Simulation summary

Compound  Space group  Theory  Remark  Result
CuGaSe2 (110) (I-42d) on Ga2AsP (100) (P-4m2) [zincblende (110)]  -  r²SCAN+rVV10  -  work of interfacial separation 1.56 J/m²; smallest cross-interface atomic separation 2.21 Å; interfacial dipole energy 0.0338 eV
GeSi2O6  C2  HSE06  -  computed Eg (direct) 6.98 eV
NaCl (100) (Fm-3m) on LaCuO2 (01-12) (R-3m)  -  r²SCAN+rVV10  -  work of interfacial separation 0.588 J/m²; smallest cross-interface atomic separation 2.38 Å; interfacial dipole energy 0.212 eV
Ge/Sn0.09375Ge0.90625 interface, coherently strained to (001)-oriented Si0.25Ge0.75  -  HSE06 + SOC  -  conduction band discontinuity ΔEc (positive if higher in the second layer) -0.0749 eV; valence band discontinuity ΔEv (positive if higher in the first layer) -0.200 eV; computed band gap of the first layer 0.704 eV; computed band gap of the second layer 0.428 eV
AlN (10-10) (P6_3mc) on TbN (100) (Fm-3m)  -  r²SCAN+rVV10  -  work of interfacial separation 1.65 J/m²; smallest cross-interface atomic separation 1.97 Å; interfacial dipole energy 1.53 eV
Fm-3m Pt(100) on P63mc InN(10-10), fit 3  -  r²SCAN+rVV10  this method failed a lab check: work of separation  work of interfacial separation 2.83 J/m²
Rh2P (110) (Fm-3m) on ZnS (110) (F-43m)  -  r²SCAN+rVV10  this method failed a lab check: work of separation  work of interfacial separation 1.53 J/m²
TiC (100) (Fm-3m) on TiH2 (101) (I4/mmm), coincidence cell 2  -  r²SCAN+rVV10  -  work of interfacial separation 2.25 J/m²; smallest cross-interface atomic separation 1.95 Å; V_CPD 0.517 eV